DFT results

monoclinic Hf1 Se1 Te1 in P2$_{1}$/m was studied in HSE06+D3(BJ), where its calculated bandgap energy equals 0.32 eV.

BaTiO3 in Amm2 (+3.6% shear strain between [001] and [010]) was studied in GLLB-SC (remark: doubtful), where its harmonic mean of the directional hole effective masses equals 1.512 m_0.

Within r2SCAN+D3(BJ), hexagonal F4 O2 Os1 in P6$_{1}$ is found to have an a-axis lattice constant of 4.900 Å, a unit cell dimension c of 27.15 Å, a calculated density of 5.263 g/cm³, an average distance from each atom to its closest neighbor of 1.792 Å, a shortest Os nearest-neighbour distance of 1.679 Å and a maximum first-shell Os–neighbour separation r$_{max}$ of 1.911 Å.

Within LAK, β-dichromium nitride in P$\bar{3}$1m (+1% strain applied along the [1$\bar{1}$00] axis) is found to have a N(E) within ~0.2 eV of E$_{F}$ of 0.967 states/eV per atom.

orthorhombic Cu4 S1 Sc4 Se7 in Imm2 was studied in WC, where its electron band mass equals 1.24 m_0.

Within PBEsol, hexagonal Co4 Cu1 Ni1 in P$\bar{6}$ (remark: without LO-TO splitting) is found to have a maximum zone-center phonon frequency (no LO-TO splitting) of 304 1/cm.

Within MACE-MPA-0 (machine-learned potential), tetragonal O9 Pb2 Sn1 Zr3 in P4/mmm is found to have a cell volume per atom of 14.8 Å^3/atom.

cubic Al1 Mn1 Pt1 Ti1 in F$\bar{4}$3m was studied in PET-OMat-S (machine-learned potential), where its cell volume per atom equals 13.7 Å^3/atom.